Calculated properties

When a (100) film of ZrCo2P2 (about 7 Å thick (on the ordered crystal's own axes)) is calculated with HSE06, the net magnetic moment is 0.35 μB per atom.

When N substituting for O in La$_{2}$Y$_{2}$Ge$_{2}$O [I4/mmm, tetragonal] (1 in every 5 substituted) is calculated with PBEsol (remark: doubtful: the average over energy may be far from the value at the Fermi level itself, and can even change the other way), the density of states within about 0.4 eV of the Fermi level is 0.731 states/eV per atom.

We ran HSE06 on La substituting for Ba (site 2 of 2) in Ba$_{2}$SiTe$_{4}$ [P2$_{1}$/m, monoclinic] (1 in every 8 substituted) and found that its theoretical gap between filled and empty levels is 0.000 eV.

We ran MACE-MPA-0 (machine-learned potential) on a neutral Ni monovacancy (14-fold site) in IrCoNi$_{2}$Al$_{4}$ [I4mm, tetragonal] (32-atom supercell, elemental reference states) and found that its formation energy is 1.02 eV.

When a D019 Ti$_{3}$Sn(10$\bar{1}$0) slab [P6$_{3}$/mmc, hexagonal] (5.1 Å thick film) is calculated with HSE06 (remark: doubtful: it includes the strain energy of another functional's geometry), the surface energy is 1.71 J/m².

When the (001) surface plane of Cl3 Rb1 Sr1 [Pnma] (slab thickness = 15.2 Å) is calculated with r2SCAN, the theoretical smallest direct gap is 5.465 eV.

When SbAsP$_{6}$ [R3, rhombohedral] is calculated with r2SCAN+D3(BJ) (remark: doubtful: it includes the strain energy of another functional's geometry), the formation energy is 0.09 eV per atom.

We ran LDA on Pb$_{6}$STe$_{2}$Se$_{3}$ [C2/m, monoclinic] (remark: doubtful: it includes the strain energy of another functional's geometry) and found that its energy of mixing from Pb6STe5 and Pb6SSe5 in the C2/m structure is 2.596 meV/atom.

We ran MS-B86bl on W2IrRh5 [Amm2] and found that its formation energy is -0.32 eV per atom.

We ran PBEsol on a SrMgGe(100) slab [Pnma, orthorhombic] (11.6 Å thick film) and found that its surface energy is 1.11 J/m².

When the (101) surface of Ta4MnSi [P4/mcc] (7.8 Å film) is calculated with TASK, the work function is 3.85 eV.

We ran HSE06 on a MgZr$_{2}$Rh(110) slab [P4mm, tetragonal] (4.6 Å thick film) and found that its theoretical band gap is 0.00 eV.

When a Fe$_{2}$Pt$_{5}$Ni$_{3}$(110) slab [P4/mmm, tetragonal] (7.6 Å thick film) is calculated with r2SCAN, the net magnetic moment is 1.14 μB per atom.

We ran PBEsol on K substituting for Ba in BaSi2 [P6/mmm] (1 in 12) and found that its density of states within about 0.4 eV of the Fermi level is 0.538 states/eV per atom.

We ran HISS on In substituting for W (6-fold site) in a sheet of WSTe (1 in 12) (remark: doubtful) and found that its electron affinity is 4.53 eV.

We ran r2SCAN on ordered Bi$_{2}$S$_{2.5}$Se$_{0.5}$ [C2/m, monoclinic] and found that its theoretical smallest direct gap is 0.949 eV.

When the (11-20) surface of HfZrB4 [P6/mmm] (4.7 Å film) is calculated with PBEsol, the surface energy is 3.75 J/m².

When the (001) surface of FeSi2 [P4/mmm] (15.3 Å film) is calculated with LDA, the density of states within about 0.2 eV of the Fermi level is 0.492 states/eV per atom.

We ran PBEsol on a copper germanate(010) slab [P2$_{1}$/c, monoclinic] (6.8 Å thick film) and found that its surface energy is 0.95 J/m².

We ran PBEsol on a Sr$_{2}$Ag$_{2}$ZrS$_{5}$(010) slab [C2/m, monoclinic] (5.8 Å thick film) and found that its ionization potential is 4.69 eV.

We ran PBEsol on ordered Mg$_{2}$Si$_{0.75}$Ge$_{0.25}$ [Pm$\bar{3}$m, cubic] and found that its bulk modulus is 56 GPa.

We ran optB88-vdW on TaO2 [P21/c] (remark: doubtful: it includes the strain energy of another functional's geometry) and found that its formation energy is -2.97 eV per atom.

When Ag substituting for Mn (next to 4 Al and 4 Mn) in Mn$_{2}$CoAl [F$\bar{4}$3m, cubic] (6.25% Ag doping) is calculated with PBEsol (remark: doubtful), the net spin moment of the cell is 20 μB and the largest spin moment on one atom is 2.549 μB.

We ran HSE06 on W substituting for vanadium in MgVO$_{3}$ [Cmcm, orthorhombic] (1 in every 8 substituted) and found that its substitution energy is 3.99 eV.